Computed values

| Compound | Method | Remark | Thermodynamic threshold energy at 0 K [eV] |
|---|---|---|---|
| gas-phase electron-impact dissociative ionization BOCl2 + e⁻ → Cl⁺ + BOCl + 2e⁻ | CCSD(T)//ωB97X-D3(BJ) | not checked against measurements | 13.86 |
| dipolar dissociation (DD) channel e⁻ + ReI2 → I⁻ + [ReI]⁺ + e⁻ (gas phase) | r²SCAN-D4//ωB97X-D3(BJ) | not checked against measurements | 7.92 |